Calculations on transition state 2 of the WO<sub>2</sub>(OH)-OWO<sub>2</sub>OH + H<sub>2</sub>PO<sub>4</sub>⁻ reaction in aqueous solution (W–O scission, cluster model of WO<sub>3</sub>) (3 further explicit waters, etchant at 1 mol/L, a path on which the metal first binds the new group; at this point: W-O breaks) with ωB97M-V/SMD//B3LYP-D4 yield an IAO partial charge of the central W of 2.08 e and an intrinsic atomic orbital (IAO) charge of the departing oxygen of -0.81 e.